Computed values

Task: estimate the rev-vdW-DF2 result for a neutral Hf vacancy (12-fold site) in Hf4RhAu (P4/mmm) (24-atom cell).
Answer: electronic density of states near the Fermi level (within about 0.4 eV) 0.849 states/eV per atom

Task: estimate the PBEsol+DMFT result for substitutional Ag on the Ti site in Ti3Se4 (No. 176) (substitution level 1/12).
Answer: maximum dynamically screened moment of a d shell in the paramagnetic state 0.311 Bohr magnetons and maximum instantaneous local moment of a d shell 1.598 Bohr magnetons

Task: estimate the PBEsol result for a neutral Ni vacancy in ScNi2P2 (No. 139) (25-site supercell, all Δμ = 0 relative to the elemental phases).
Answer: formation energy E_f 0.9 eV

Task: estimate the HSE06 result for Sc5CoNi4 (No. 123).
Answer: net magnetic moment μ 0.3 μB/atom

Q: What does HSE06 give for Rb2NaHoF6 (I4/m)?
A: The calculated maximum gap around the Fermi energy is 7.495 eV, the calculated occupied-unoccupied gap is 7.495 eV and the largest on-site spin moment is 3.933 Bohr magnetons.

Task: estimate the r2SCAN result for MgZnS2 (No. 156).
Answer: calculated maximum gap around the Fermi energy 3.059 eV and calculated occupied-unoccupied gap 3.059 eV

Q: What does PET-MAD-S 1.6 (machine-learned potential) give for a neutral Au vacancy in Ba2AuSi (No. 160) (28-site supercell, all Δμ = 0 relative to the elemental phases)?
A: The formation energy E_f is 1.8 eV.

Q: What does PBEsol give for InGa2AsSb2 (P3m1)?
A: The electronic density of states near the Fermi level (within about 0.4 eV) is 0.087 states/eV per atom.

Task: estimate the PET-OMat-S (machine-learned potential) result for Ti3MoRh2 (P-3m1).
Answer: G_H 80.48 GPa, Young's modulus E in the Hill approximation 210.9 GPa, c11 287.0 GPa, c12 129.8 GPa, c13 139.2 GPa and c33 277.7 GPa

Task: estimate the optPBE-vdW result for substitutional Au on the Si site in BaSi2 (barium disilicide) (No. 212) (substitution level 1/16) (remark: doubtful: it includes the strain energy of another functional's geometry).
Answer: ΔE_sub -0.9 eV

Q: What does r2SCAN give for substitutional Ti on the Ta site (3-fold site) in Ta3AlC2 (No. 194) (substitution level 1/24)?
A: The electronic density of states near the Fermi level (within about 0.4 eV) is 0.221 states/eV per atom.

Q: What does r2SCAN+D4 give for a neutral Cd self-interstitial in Cd2OS (No. 62) (32-site supercell, all Δμ = 0 relative to the elemental phases)?
A: The formation energy E_f is 2.1 eV.

Q: What does HISS give for Mo2IrCo(110) surface (No. 123) (film thickness 5.7 Å)?
A: The electronic density of states near the Fermi level (within about 0.2 eV) is 0.767 states/eV per atom.

Q: What does HSE06 give for substitutional N on the O site in ZrTi2PdO (No. 140) (substitution level 1/6)?
A: The electronic density of states near the Fermi level (within about 0.4 eV) is 0.554 states/eV per atom.

Task: estimate the WC result for A15 Ta3Au (Pm-3n).
Answer: electronic density of states near the Fermi level (within about 0.4 eV) 1.111 states/eV per atom

Task: estimate the PBEsol result for a neutral Cl self-interstitial in KTlCl2 (No. 166) (28-atom supercell).
Answer: total spin moment per cell 1 Bohr magnetons and largest on-site spin moment 0.170 Bohr magnetons